Simulation summary

Within PBEsol ΔSCF on r²SCAN+rVV10 geometries, a surface Co atom (bonded to 9 Co, and to C of the adsorbate; 0.1 Å above the adsorbate-free surface's top heavy atom; one of 6 alike) beside reacted AlMe3 (split into CH3Al (on Co) and 2 × CH3 (on Co)) on clean (0001) surface of cobalt (adsorption density 1.19 nm⁻²) (remark: its lab check passed, but had no case like this; its calibration, in a metal, may not carry over; other products may be lower; about the mean of a spin-split line) is found to have a core-level Co 2p3/2 binding energy (from the Fermi level, calibrated to one measured line) of 778.25 eV. A surface Co atom (bonded to 7 Si, and to Ta of the adsorbate; 0.2 Å below the adsorbate-free surface's top heavy atom) beside reacted Ta(NMe2)5 (split into C8H24N4Ta (on Co and Si) and C2H6N (on Si)) on clean Si-Co-Si trilayer-terminated CoSi2(111) (adsorption density 0.91 nm⁻²) was studied in RPBE ΔSCF on r²SCAN+rVV10 geometries (remark: its lab check passed, but had no case like this; its calibration, in a metal, may not carry over; other products may be lower), where its core-level Co 2p3/2 binding energy (from the Fermi level, calibrated to one measured line) equals 778.56 eV.